{"formula": "amorphous SiO2 with 4.1 OH per nm²", "case": "reaction BuPO3H2 → O2P(OH)Bu* + H* (by O-H scission, opening one of the surface's Si-O bonds; BuPO3H2 = butylphosphonic acid), 1.45 nm² cell, gas at 10 Pa", "xc": "transition-state theory on ωB97M-V//r²SCAN+rVV10", "remark": "r2SCAN+rVV10 missed its lab check on sticking probabilities; an unconfirmed saddle; one patch of a glass that a learned potential made; the product can fall back, so it assumes a further step that takes 1 s; the slab has a lower form; with estimated vibrations", "log10(net TOF / s⁻¹) at 150 °C, without competing reactions": -1.6, "log10(net TOF / s⁻¹) at 250 °C, without competing reactions": -3.4, "log10(net TOF / s⁻¹) at 350 °C, without competing reactions": -5.6, "log10(net TOF / s⁻¹) at 450 °C, without competing reactions": -7.2}
{"formula": "a-Si3N4 with 4.3 NH2/nm² and 4.3 NH/nm²", "case": "reaction N-H* + HfCl4 → N-HfCl3* + HCl at a full inhibitor layer of trichloro(propyl)silane (bound by Si(nPr)Cl3 + H* → SiC3H7Cl2* + HCl; 2.6 per nm²), A = 1.16 nm², P = 10 Pa", "xc": "transition-state theory on rev-vdW-DF2//r²SCAN+rVV10", "remark": "not checked against measurements; an unconfirmed saddle; its edge-sharing tetrahedra may be unusually reactive; one patch of a glass that a learned potential made; the slab has a lower form; with estimated vibrations", "log10(net TOF / s⁻¹) at 150 °C, without competing reactions": -20.0, "log10(net TOF / s⁻¹) at 250 °C, without competing reactions": -16.5, "log10(net TOF / s⁻¹) at 350 °C, without competing reactions": -14.1}